We ran HISS on La₂CdAl₇ in P4mm, tetragonal (remark: without LO-TO splitting) and found that its highest zone-center phonon is 400 cm-1.
When triclinic CaGe₂O₅ (biaxially strained by -2% in the (100) plane) is calculated with PET-OMat-S (machine-learned potential) (remark: without LO-TO splitting), the highest zone-center phonon is 841 cm-1.